β-Si3N4(10-10) (4.5 NH2/nm², 4.5 NH/nm²), surface N atom (bonded to H and Si, and to Si of the adsorbate; accepting an H bond from N, donating an H bond to N; 0.1 Å above the adsorbate-free surface's top heavy atom) beside the adsorbed product of the step N-H* + SiMe3(NMe2) → N-SiMe3* + HNMe2, surface coverage 0.76 nm⁻² by r²SCAN ΔSCF on r²SCAN+rVV10 geometries (remark: its lab check passed, but had no case like this; the product may have lower forms) -> N 1s BE (vs. E_vac of the adsorbate-free surface, one-point calibration to experiment) 401.73 eV, N 1s BE shift from the substrate signal 0.38 eV, N 1s core-level shift excluding final-state screening, relative to the same line of the substrate -0.04 eV, screening component of the substrate-referenced nitrogen 1s binding-energy shift 0.42 eV